With DFT (r2SCAN), we obtain for cubic Ti₃PbO [No. 221] a magnetic moment of 0.81 μB per atom.

With DFT (PBEsol), we obtain for tetragonal Zr₅PtFe₄ [No. 123] ((100)-layered antiferromagnetic order) a magnetic moment of 0.00 μB per atom.

Calculations on IrPt4Ag3 [P3m1] (+1.5% biaxial strain in the (0001) plane, other dimensions held) with DFT (PBEsol) (remark: doubtful) yield a magnetic moment of 0.04 μB per atom.

Calculations on trigonal Fe₆N [No. 162] with hybrid DFT (HSE06) yield a magnetic moment of 2.55 μB per atom.